Calculated properties

diamond cubic Si [Fd-3m], Al on Si's site next to S on Si's site, charge +1 by r2SCAN (remark: such values missed their lab check; one k-point can split like atoms by about 0.3 eV; the frozen core may make Si's shifts 10 to 20% too large) -> initial-state Si 2p binding-energy shift from the perfect crystal (mean over 3 atoms 3.0 Å from the defect's centre, the lower in value of 2 sorts there) -0.24 eV, initial-state Si 2p binding-energy shift from the perfect crystal (mean over 3 atoms 3.0 Å from the defect's centre, the higher in value of 2 sorts there) 1.34 eV, initial-state Si 2p binding-energy shift from the perfect crystal (mean over 4 atoms 4.0 Å from the defect's centre) 0.41 eV, initial-state Si 2p binding-energy shift from the perfect crystal (mean over 3 atoms 4.8 Å from the defect's centre) 0.41 eV, initial-state Si 2p binding-energy shift from the perfect crystal (mean over 3 atoms 4.9 Å from the defect's centre) 0.14 eV